hydroxylated monoclinic HfO2(-111), with 2.3 terminal OH, 2.3 bridging OH and 2.3 H2O per nm², Cl atom (bonded to Hf of the surface; accepting an H bond from O; Cl-surface Hf 2.56 Å) of reacted Si2Cl6 (split into Cl4Si2 (on O) and 2 × Cl (on Hf)), coverage 0.76 per nm²; r2SCAN+rVV10 (remark: other products may be lower); d(H···A) of the H-bond accepted from O 2.48 Å; height above the topmost non-hydrogen atom of the adsorbate-free surface 0.6 Å